{"formula": "AgCu", "sg": "P4/nmm", "case": "in the RhCu lattice", "xc": "r2SCAN", "average nearest-neighbor distance ⟨d_NN⟩ [angstrom]": 2.496, "mean distance d_avg of the 12 nearest atoms from the Ag site [angstrom]": 2.699}
{"formula": "VTe₂ (vanadium(IV) telluride)", "sg": "P3̄m1", "case": "applied [11̄00]–[0001] shear of +2.4%", "xc": "rVV10", "average nearest-neighbor distance ⟨d_NN⟩ [angstrom]": 2.739, "shortest Te nearest-neighbour distance [angstrom]": 2.739, "largest Te–ligand distance in the first coordination shell [angstrom]": 2.746}